crystal; case; functional; remark; ⁷¹Ga NMR quadrupolar coupling parameter C_Q [MHz]
InGaZnO4 in the amorphous phase; Ga atom (bonded to 4 O at 1.80 to 1.88 Å) (the 3rd highest in coupling of 3 such), defect-free, melt-quenched sample 3; HSE06 on r2SCAN geometries; "such values missed their lab check; a learned potential made the glass"; -13.7